Te-substituted InGaZnO4 (R3m, 11.1% of the In sublattice, 1.4×10²¹ cm⁻³), Ga/Zn layer-ordered crystal, periodic neutral dopants on Cs sites, pristine r2SCAN cell, no SOC; DFT-r2SCAN (remark: not checked against measurements; another form is close in energy, and other methods may prefer it); average energy of the Te p states in the conduction band above the VB edge: 4.96 eV; bottom of the Te p level in the conduction band (above the valence band edge): 4.10 eV; E_top of the Te p conduction-band level, E − E_VBM: 5.64 eV; fractional occupation of the Te p level in the CB: 0.0 %; share on Te of the Te p level in the conduction band: 32 %